Simulation summary

Crystal & Space group & System & Method & Remark & Result \\
\hline
MnB2VO6 & R-3 & indium-on-vanadium substitution (In_V), on 1 of 4 sublattice sites & r²SCAN & doubtful: it includes the strain energy of another functional's geometry & energy of substitution 2.18 eV \\
ordered Mg0.5Zn0.5Se & R3m & - & GGA-PBEsol & - & calculated minimum vertical band gap 1.429 eV \\